| Crystal | Case | Theory | Remark | QCC C_Q for Zn-67 [MHz] |
|---|---|---|---|---|
| amorphous oxide with a metal composition of In:Ga:Zn = 2:1:3 | Zn atom (bonded to 4 O; 3.62 Å from the defect) at an O vacancy holding one H (charge -1; as H on metal; the missing O was bonded to 2 In and 1 Ga; nearest metals In at 1.9 Å, Ga at 1.9 Å, In at 2.4 Å, Zn at 2.6 Å and Zn at 3.3 Å) | LAK on r2SCAN geometries | such values missed their lab check; a learned potential made the glass; it may ionize in a larger cell; metals trap two of the electrons, and in HSE06 such forms are almost never as stable as charge +1 | 26.8 |